{"formula": "lithium carbide (LiC)", "sg": "Immm", "case": "aluminum substitutional on carbon, 1 out of 16", "xc": "PBEsol", "a-axis lattice constant [Å]": 3.691, "unit-cell parameter b [Å]": 4.708, "c-axis length [Å]": 5.391, "d_avg (doped site to nearest atom) [Å]": 1.861, "ΔV/V (per-atom volumes) [%]": 2.619}